Co$_3$Ru$_2$Si$_5$ (P4/mmm), neutral cobalt antisite on the silicon site (site 3 of 3), supercell of 40 atoms; r2SCAN; DOS within ~0.4 eV of E$_F$: 0.293 states/eV per atom; spin polarization around the Fermi energy: -6.99 %; net spin magnetic moment per cell: 12.77 μ_B; largest atomic spin magnetic moment: 1.622 μ_B
MoW$_2$Si$_6$ (Fmmm), neutral silicon antisite on the tungsten site, supercell of 27 atoms; LAK; DOS within ~0.4 eV of E$_F$: 0.193 states/eV per atom